1. wurtzite ZnO, Ir replacing Zn (Ir_Zn), charge +2, spin 1/2, about Cs symmetry, nucleus: Ir with 5 O at 1.92 to 2.07 Å, part of the defect and with the most spin: HSE06 (remark: transition-metal guests' couplings missed their lab check; sensitive to the k-mesh; much of the isotropic part may be the PAW potential's error; the PAW potential made test molecules' isotropic parts too large; rough, as it's sensitive to the k-mesh; the orbital term is left out, and may be large; the isotropic part lacks core polarization; in a test radical the isotropic part was over 25% off the all-electron value) ¹⁹³Ir A-tensor principal component of least magnitude -6.20 MHz, intermediate-magnitude principal component of the Ir-193 HFC tensor -30.2 MHz, principal value of A(¹⁹³Ir) with the largest magnitude -87.4 MHz